Calculated properties

## GaN (10-10) surface, NH2:Ga = 1:1 and H:N = 1:1 in the top layer, NH2 on Ga and H on N, reaction N-H* + HfCl4 → N-HfCl3* + HCl (first ligand exchange), 0.99 nm² supercell
r2SCAN+rVV10 results
remark: not checked against measurements
adsorption energy of the reactant before it reacts (negative values mean binding): -2.46 eV
E_rxn (separated products vs. separated reactants): -0.27 eV
reaction energy from separated reactants to separated products, best site found: -0.68 eV
E_rxn with the gaseous product still adsorbed, relative to the separated reactants: -1.99 eV
desorption energy E_des (gaseous product): 1.72 eV

## amorphous SiO2 with 4.1 OH per nm², reaction O-H* + SiMe3Cl → O-SiMe2Cl* + CH4 (first ligand exchange), 1.45 nm² cell
transition-state theory on HSE06-D3(BJ)//r2SCAN+rVV10 results
remark: r2SCAN+rVV10 missed its lab check on barriers; one patch of a glass that a learned potential made
log10 k (s⁻¹) for barrier crossing from the adsorbed state, 400 °C: -3.7

## disilicon dinitride oxide (No. 36), substitutional B impurity at the N site (BN)
r2SCAN meta-GGA results
Bader charge on B for defect charge state q = +4: 2.31 e
Bader charge on B for defect charge state q = +3: 0.13 e
Bader charge on B for defect charge state q = +2: -0.49 e
Bader charge on B for defect charge state q = +1: -1.62 e
Bader charge on B for defect charge state q = 0: -2.05 e
Bader charge on B for defect charge state q = -1: -2.54 e

## amorphous Ta2O5 with 4.7 OH per nm², tetrakis(dimethylamido)hafnium adsorbed, 1.27 nm² cell
r2SCAN+rVV10 results
remark: one patch of a glass that a learned potential made; the slab has a lower form
nearest-neighbor distance from the molecule's N to surface Ta: 2.14 Å
nearest-neighbor distance from the molecule's Hf to surface O: 2.17 Å
nearest-neighbor distance from the molecule's N to surface H: 1.75 Å
maximum relative elongation of the molecule's Hf–N bonds on adsorption: 15 %
net Bader charge of the adsorbed molecule: 0.25 e

## HCOOH adsorbed on amorphous HfO2 with 6.7 OH per nm², coverage 0.84 per nm², intact
r2SCAN+rVV10 results
remark: not checked against measurements; one small patch, and a learned potential made the glass; at best metastable, as a reacted form is lower in r2SCAN+rVV10
energy of adsorption, negative when adsorption is favorable: -1.24 eV

## WBr* + H* → W* + HBr* on tetragonal WSi2 (112), Si-terminated surface
rev-vdW-DF2 results
remark: this method missed its lab check; no saddle was found on the path
maximum energy along the proposed reaction path, relative to the separately adsorbed reactants: 2.86 eV

## amorphous In-Ga-Zn oxide (In:Ga:Zn = 2:1:2), Zn atom (bonded to 4 O at 1.90 to 2.08 Å) (the higher in coupling of 2 such), defect-free, quenched sample 4
r2SCAN with semicore states results
remark: such values missed their lab check; a learned potential made the glass
⁶⁷Zn C_Q: 18.6 MHz

## amorphous AlOF, reaction Al(C2H5)* + F* + C2H6(g) → Al(C2H5)2* + HF(g) at a top Al atom (originally bonded to 4 F and 2 O), after surface restructuring, in a cell of 1.39 nm²
r2SCAN+rVV10 results
remark: not checked against measurements; a state may be metastable; one site of one small amorphous model
ΔE_rxn for the ligand-uptake step: 3.05 eV

## bare Cu(111), 2,2,6,6-tetramethyl-3,5-heptanedione (enol) adsorbed, 1.48 nm² cell
rev-vdW-DF2//r2SCAN+rVV10 results
remark: this method missed its lab check on desorption
adsorption energy for molecular (undissociated) adsorption, negative if favorable: -0.69 eV

## tantalum nitride (No. 187), interstitial Al diffusion
HSE06 on r2SCAN geometries results
remark: not checked against measurements; a hybrid on so coarse a k-mesh is unreliable in a metal
barrier to migration parallel to the (001) plane: 2.54 eV

## decomposition of surface-bound CH2CH2I to surface-bound CH2ICH and hydrogen adatom on W(110)
rev-vdW-DF2 results
remark: this method missed its lab check; the path may rise further; only an estimate, as no saddle converged
reaction barrier measured from the adsorbed reactant: 0.15 eV

## gas-phase dissociative ionization e⁻ + SnMe(NMe2) → Sn(NMe2) + CH3⁺ + 2 e⁻
PBE0-D3(BJ)//ωB97X-D3(BJ) results
remark: not checked against measurements
thermochemical threshold Eth(0 K): 12.37 eV

## [Cu(C3H2O4)(H2O)2]− in water, T-shaped, singlet, ligand bound by 1 carboxyl O; ligand, in any protonation state: malonate
ωB97M-V/SMD//B3LYP-D4 with no outer waters results
IAO-derived charge on the copper atom: 0.71 e
intrinsic atomic orbital charge on the malonate ligand: -1.76 e
average IAO charge per water ligand: 0.02 e
IAO charge on the most positive H: 0.441 e

## amorphous 3:1:2 indium-gallium-zinc oxide, O atom (bonded to 3 In and 1 Ga; 2.54 Å from the defect) at an O vacancy holding two H (charge 0; as two H on metals; the missing O was bonded to 4 In; nearest metals In at 1.9 Å, In at 2.2 Å, In at 2.4 Å, In at 2.4 Å and Ga at 3.4 Å)
r2SCAN meta-GGA results
remark: such values missed their lab check; a learned potential made the glass
¹⁷O quadrupolar coupling constant C_Q: -2.57 MHz
asymmetry parameter of the nuclear quadrupole interaction: 0.82

## scandium-doped wurtzite AlN (33.3% of cation sites), fully relaxed Al32Sc16N48 supercell, one special quasi-random structure
r2SCAN meta-GGA results
remark: the same calculation in r2SCAN+rVV10 missed its lab check
k_t²: 19.3 %

## oxygen vacancy in amorphous In–Zn–O (In:Zn = 2:1), 168-atom supercell, sample 6
HSE06 (relaxed in HSE06) + transition-state theory with r2SCAN prefactors results
remark: a learned potential made the glass; not checked against measurements
lg(D / cm² s⁻¹) at 100 °C for q = +2: -13.7
lg(D / cm² s⁻¹) at 200 °C for q = +2: -11.1
lg(D / cm² s⁻¹) at 300 °C for q = +2: -9.4
lg(D / cm² s⁻¹) at 400 °C for q = +2: -8.3